1. pristine (010) facet of Pnma NiSi (smallest lattice constant b), surface Ni atom (bonded to 5 Si, and to Cl of the adsorbate; level with the adsorbate-free surface's top heavy atom) beside intact adsorbed MoCl5, 0.89 nm⁻² coverage: PBEsol ΔSCF on r²SCAN+rVV10 geometries (remark: its lab check passed, but had no case like this; the thin slab distorts; the surface is metastable, as it has a lower form; partly dissociated, with a bond stretched by over 18%; at best metastable, as a reacted form is lower) Ni 2p3/2 binding energy shift relative to the substrate peak -1.06 eV